A Zn dopant on a Pd site (site 4 of 4) in trigonal RhPt4Pd7 [#164] (14.3% Zn) was studied in mBEEF, where its DOS within ~0.4 eV of EF equals 1.307 states/eV per atom.

Within r²SCAN, monoclinic Pt2FeNi2Si2 [#12] is found to have a DOS within ~0.4 eV of EF of 0.520 states/eV per atom, a DOS spin polarization near EF of -27.02 %, a modulus of rigidity (Hill average) of 62.87 GPa, a Young's modulus (Voigt–Reuss–Hill average) of 171.1 GPa, a largest on-site spin moment of 2.807 Bohr magnetons and a mixing energy relative to Pt2Ni3Si2 and Pt2Fe3Si2 in the C2/m structure of 23.14 meV atom⁻¹.

Within GGA-PBEsol, rhombohedral CrSn4Se8 [#166] is found to have a DOS within ~0.4 eV of EF of 0.278 states/eV per atom, a DOS spin polarization near EF of 5.74 % and a largest on-site spin moment of 2.716 Bohr magnetons.

tetragonal Fe7Ir [#139] was studied in vdW-DF-cx, where its DOS within ~0.4 eV of EF equals 0.878 states/eV per atom, its DOS spin polarization near EF equals 17.12 % and its largest on-site spin moment equals 2.542 Bohr magnetons.

Neutral H in an interstitial position in monoclinic Ta4CN [#12] (36-atom cell) was studied in SG4, where its DOS within ~0.4 eV of EF equals 0.366 states/eV per atom.

Within r2SCAN+SOC, Rb substituting for Ba in BaLaZn2Si2 [P-3m1] (25% Rb) is found to have a DOS within ~0.4 eV of EF of 0.397 states/eV per atom.

Within HSE03, Mg3Y3AgCuZn [P3] is found to have a DOS within ~0.4 eV of EF of 0.733 states/eV per atom.

Within SG4, Sc4CrCuC4 [Cm] (remark: doubtful: the average over energy may be far from the value at the Fermi level itself, and can even change the other way) is found to have a DOS within ~0.4 eV of EF of 0.439 states/eV per atom.

Within GGA-PBEsol, trigonal Ti2Co4Al3 [#164] is found to have a DOS within ~0.4 eV of EF of 0.683 states/eV per atom, a DOS spin polarization near EF of 14.09 % and a largest on-site spin moment of 0.459 Bohr magnetons.

A neutral Ag-on-La antisite (next to 3 Ag and 4 Pd) in orthorhombic La4PdAg3 [#25] (32-atom cell) was studied in HISS, where its DOS within ~0.4 eV of EF equals 0.729 states/eV per atom.

A neutral vacancy on the Cu sublattice (next to 8 Cu and 4 Ni) in tetragonal RhNiCu6 [#123] (32-atom cell) was studied in GGA-PBEsol, where its DOS within ~0.4 eV of EF equals 0.864 states/eV per atom.

A neutral Pt vacancy (8-fold site) in Sc4Pt3Ga [R-3m] (32-atom cell) was studied in r²SCAN, where its DOS within ~0.4 eV of EF equals 0.565 states/eV per atom.

Mg substituting for Ti in TiCu2 [P6/mmm] (1 in 9) was studied in LDA, where its DOS within ~0.4 eV of EF equals 0.693 states/eV per atom.

Within GFN1-xTB (tight binding), MgZr4Se8 [C2/m] (remark: doubtful: it relaxed to a cell whose proportions differ from the given one's by over 8%) is found to have a DOS within ~0.4 eV of EF of 1.950 states/eV per atom.

Within GGA-PBEsol, Mg6YAg4 [P-6m2] is found to have a DOS within ~0.4 eV of EF of 0.434 states/eV per atom.

A substitutional Li atom in alpha-tin (1 in 32) was studied in r2SCAN+rVV10, where its DOS within ~0.4 eV of EF equals 0.266 states/eV per atom.